* B2Co2La (space group I4/mmm, no. 139): DFT-r2SCAN (remark: metallic, and in good metals electrons carry most of the heat) electronic thermal conductivity by Wiedemann Franz at 300 K 32 W/(m K), bulk over shear modulus 1.65, longitudinal sound speed 6.10 km/s, transverse sound speed 3.53 km/s, mean sound speed 3.92 km/s, Debye temperature 494 K, minimum lattice thermal conductivity 1.3 W/(m K)
* Ca4Cu3Zn (space group Pmm2): DFT-r2SCAN (remark: metallic, and in good metals electrons carry most of the heat) electronic thermal conductivity by Wiedemann Franz at 300 K 43 W/(m K), bulk over shear modulus 2.25, longitudinal sound speed 4.12 km/s, transverse sound speed 2.18 km/s, mean sound speed 2.43 km/s, Debye temperature 250 K, minimum lattice thermal conductivity 0.56 W/(m K)